Formula; Symmetry; System; Theory; Result
L10 AuCu; #123; (101) surface, 15.5 Å thick film; r²SCAN+SOC; electron work function 5.01 eV
W2Mo3S6Se4; Cm; -; HSE06+D3(BJ); "calculated smallest direct gap 1.896 eV; hole eff. mass (directional harmonic avg.) 0.723 mₑ"
Ba3ZnN2O; P4/mmm; (110) surface, 14.4 Å film; DFT-HSE06; conduction band minimum below the vacuum level 1.55 eV
orthorhombic Hg4Ag2Pd3; #42; -; MACE-MPA-0 (machine-learned potential); enthalpy of formation -0.06 eV per atom